Computed values

1. W (space group Im-3m), free-standing 0.46 nm thick (111) film, 5 atomic layers: RPBE on rescaled r2SCAN geometries g(EF), electronic density of states per atom at the Fermi level 0.662 states/(eV atom)
2. monoclinic HfO2 (space group P2_1/c), Ir_i defect, charge -1, atom: Ir with 4 O at 2.00 to 2.55 Å and 5 Hf at 2.59 to 2.80 Å, part of the defect: r²SCAN net Bader charge on Ir in the ground state -0.31 e
3. rutile TiO2 (space group P42/mnm), Pt on Ti's site: G0W0 from r2SCAN + r2SCAN relaxation energies (remark: spin-orbit coupling matters here, and is left out; less sure for a partly filled d or f shell; a charge may not be stable; the host's gap is unsure; a doubtful quasiparticle; not converged with the cell's size; not checked against measurements) (-/2-) thermodynamic transition level above the valence band edge 2.85 eV
4. rutile SnO2 (space group P4_2/mnm), F_O defect, charge +1, no free-carrier scattering, 1e20 defects/cm³: r2SCAN + T-matrix and Boltzmann transport (remark: this method missed its lab check on dopants that give free carriers) average mass-only phonon-defect scattering rate at 1.5 THz 0.00046 ns⁻¹, average mass-only phonon-defect scattering rate at 2 THz 0.0014 ns⁻¹, average mass-only phonon-defect scattering rate at 3 THz 0.0063 ns⁻¹, average mass-only phonon-defect scattering rate at 4 THz 0.035 ns⁻¹, average mass-only phonon-defect scattering rate at 6 THz 0.70 ns⁻¹, average mass-only phonon-defect scattering rate at 8 THz 4.1 ns⁻¹
5. the reaction Ru(PhEt)(chd)* + O* → Ru(cyclo[CH2CHCHCHCHCH])(PhEt)* + OH* on Ru(0001) precovered with 7.5 O per nm², 1.59 nm² cell, PhEt: ethylbenzene, chd: 1,3-cyclohexadiene: RPBE//rev-vdW-DF2 activation barrier with respect to the separately adsorbed reactants 0.51 eV
6. PtCu3 (space group Pm-3m): r2SCAN (VASP) (remark: not checked against measurements) ballistic conductance per unit area across the (001) plane 0.822 ×10¹⁵ S/m², ballistic conductance per unit area across the (110) plane 0.884 ×10¹⁵ S/m², ballistic conductance per unit area across the (111) plane 0.876 ×10¹⁵ S/m², ballistic conductance per area, mean over all planes 0.878 ×10¹⁵ S/m²
7. aqueous-phase attack of the H2F3⁻ ion that cleaves the Si–N bond of Si(NHSiH3)3-NH2 (a cluster representing silicon nitride), 3 further explicit waters, etchant at 1 mol/L, associative path: LC-ωPBE-D3(BJ)/SMD//B3LYP-D4 (remark: this method missed its lab check; the change with temperature is unreliable; ωB97M-V's Si-N barriers are far below those from measured etch rates) base-10 logarithm of the per-bond Eyring rate in s⁻¹ at 80 °C and an etchant concentration of 1 mol L⁻¹ 7.2
8. polar orthorhombic (Pca21) Hf0.5Zr0.5O2 with Ce on 18.8% of the cation sites, stress-free, one quasi-random Hf13Zr13Ce6O64 cell, single domain, axis 1 the long one and 3 along the polarization as counted from fluorite: LDA (remark: not checked against measurements) C44 80 GPa, C55 77 GPa, C66 109 GPa
9. alpha-quartz SiO2 (space group P3_221), Pt_Si defect, in its lowest form at each charge: r²SCAN (remark: the spin is unsure; not checked against measurements) (+/0) thermodynamic transition level above the valence band edge 0.90 eV, dε(+1/0)/dP, referenced to the VBM 153 meV/GPa, pressure coefficient of EC − ε(+1/0) -60 meV/GPa
10. gas-phase ion-pair formation e⁻ + AsCl2(SMe) → AsCl2⁺ + SMe⁻ + e⁻: r2SCAN-D4//ωB97X-D3(BJ) (remark: not checked against measurements) reaction threshold energy from thermochemistry at 0 K 9.38 eV
11. interstitial H at the coincidence interface of Al-terminated θ-CuAl2(001) with O-terminated α-quartz SiO2(0001), most stable interstitial site, one solute atom per 1.08 nm², matched at 3:5 surface cells, rotated by 15°, SiO2 strained by 3.5% and -0.4%: r²SCAN (remark: not checked against measurements; an idealized interface, with no sites tried inside the SiO2; the partner has distorted) E_seg relative to a bulk CuAl2 interstitial site (negative = bound) -0.73 eV
12. a-Na2Si2O5, reaction Na-O + H2O → Na-OH + H-O of one molecule with one Na-O bond, at one 2.23 Å bond picked as typical, with the attacked Na bonded to 5 O, and the leaving O to 1 Si and 3 Na at angles of 97°, 97° and 134° to the bond: r2SCAN+rVV10 (remark: barely checked against measurements; a learned potential made the glass; other bonds change too; probably about 0.2 eV too low, to judge by coupled cluster on molecules; the search is unsure in glasses with a metal; includes the molecule's move from another atom, where it may react more easily; the attacked bond doesn't fully break) transition-state energy above the molecule's lowest state beside the bond 1.64 eV
13. Ge (Fd-3m) with Ga on 1.56% of the Ge sites (6.8×10²⁰ cm⁻³), periodic array of neutral dopants, at the undoped r2SCAN lattice, no spin-orbit coupling, conduction band edge taken at L: r²SCAN (remark: the same calculation in HSE06 missed its lab check; the band edge that is followed isn't the host's outermost in this method) calculated energy gap change of the dopant-free host with an equal number of holes in a homogeneous neutralizing background 0.008 eV
14. a-In-Zn-O (cation ratio In:Zn = 1:2), Zn atom (bonded to 5 O at 2.00 to 2.33 Å), defect-free, quenched sample 1: LAK on r2SCAN geometries (remark: such values missed their lab check; a learned potential made the glass) ⁶⁷Zn NQCC (C_Q) 22.7 MHz
15. Ti-on-Ni substitutional defect at a CsCl-type NiAl Σ5 (310)[001] symmetric tilt CSL boundary, 1.29 solute atoms per nm²: LDA (remark: the functionals differ on the solute's moment) moment on the Ti solute atom 0.00 μ_B
16. Si–N bond cleavage in the silicon nitride cluster model Si(NH2)2F-NHSiH3 by two HF molecules in aqueous solution, 3 further explicit waters, etchant at 1 mol/L, its parts already together, associative path: ωB97M-V/SMD//B3LYP-D4 (remark: this method missed its lab check) ΔG(TS4) vs. separated reactants (2 H transfers, 25 °C) -69.8 kJ mol⁻¹, free energy ΔG of the fourth reaction intermediate referenced to infinitely separated reactants (adduct, 25 °C) -87.2 kJ mol⁻¹, G_rel of the 5th TS (Si-N bond scission, T = 25 °C, referenced to separated reactants) -65.5 kJ mol⁻¹, free energy of the product complex with respect to the isolated reactants at 25 °C -146.9 kJ mol⁻¹
17. monoclinic IGZO (space group P2/m), technetium-for-gallium substitution, Ga and Zn ordered in rows, charge +2, spin 1, about Cs symmetry, nucleus: O with 1 Tc at 1.83 Å, 1 Ga at 2.01 Å and 1 Zn at 2.11 Å, 1.83 Å from the atom with the most spin, mean of 2 alike: DD-PBE0 on HSE06 geometries isotropic part of the ¹⁷O hyperfine tensor -4.07 MHz, A_dip(¹⁷O) (A∥ = A_iso + 2A_dip) -10.0 MHz, ¹⁷O quadrupole coupling constant 6.11 MHz, Voronoi spin population of the atom 0.099 electrons
18. NiFCl⁻(g) → NiCl⁻(g) + F(g): ωB97M-V//ωB97X-D3(BJ) (remark: not checked against measurements; a ground state's spin is unsure) D(0 K) 5.86 eV
19. clean C54-TiSi2(001), reaction MoCl5 → MoCl5* (between the inhibitors) at a full inhibitor layer of butylphosphonic acid (bound by BuPO3H2 → PC4H10O3* + H*; 3.8 per nm²), 1.57 nm² cell, gas at 10 Pa: transition-state theory on optB88-vdW//r2SCAN+rVV10 (remark: not checked against measurements; each molecule is taken to wait as the bound ion; from a constrained structure, not a true saddle; the adsorbed precursor is ionized, so this holds only at about one per cell; the product can fall back, so it assumes a further step that takes 1 s; the slab has a lower form; the top may be a constrained point on the way into the layer; with estimated vibrations) log₁₀ of the net reaction rate per surface site (s⁻¹) at 250 °C, side reactions ignored -5.4, log₁₀ of the net reaction rate per surface site (s⁻¹) at 400 °C, side reactions ignored -4.8, log₁₀ of the net reaction rate per surface site (s⁻¹) at 550 °C, side reactions ignored -5.8
20. electron-impact fragmentation of ScOBr gas into the cation ScBr⁺ and the atomic anion O⁻: B2GP-PLYP-D3(BJ)//ωB97X-D3(BJ) (remark: not checked against measurements) reaction threshold energy from thermochemistry at 0 K 12.34 eV
21. V2N (space group P-31m), H trapped at a vacancy of N, the lowest of the inequivalent N sites, H next to 6 V: PBEsol on rescaled r2SCAN geometries (remark: not checked against measurements) Eb of interstitial H to the vacancy (no ZPE, Eb > 0 for attraction) 0.59 eV, H–vacancy binding energy (relative to interstitial H, positive for attraction, with r2SCAN ZPE correction) 0.58 eV
22. Si, Sn_Si–N_i center, charge 0, Cs symmetry: HSE06 at r2SCAN's lattice ⟨d(N–Si)⟩ (defect N, 3 neighbors, 64-site cell, 1 k-point) 1.741 Å
23. CsCl-type CdAu: r²SCAN (remark: not checked against measurements; the lattice has imaginary phonons at 295 K in one or more functionals) Fermi surface area (both spin channels included) 32.9 Å⁻², Fermi velocity averaged over the Fermi surface 15.9 ×10⁵ m/s, g(EF), electronic density of states per atom at the Fermi level 0.243 states/(eV atom)
24. uncovered W(110) vs. NH2/NH-terminated amorphous Si3N4 (4.3 and 4.3 per nm² respectively), initial uptake of (tert-butylimido)tris(dimethylamido)tantalum after the inhibitor aniline (100 Pa; a full layer wherever it stays), precursor at 10 Pa: transition-state theory on rev-vdW-DF2//r2SCAN+rVV10 (no better than guessing on published processes) (remark: this method missed its lab check on sticking probabilities; first steps on ideal surfaces, not a film's selectivity; one patch of a glass that a learned potential made; the slab has a lower form; this approach missed its lab check on selectivity; uptake on W(110) is rough) log10 uptake rate on W(110) minus log10 uptake rate on Si3N4 at 150 °C -1.1, log10 uptake rate on W(110) minus log10 uptake rate on Si3N4 at 250 °C -1.4, log10 uptake rate on W(110) minus log10 uptake rate on Si3N4 at 350 °C -1.5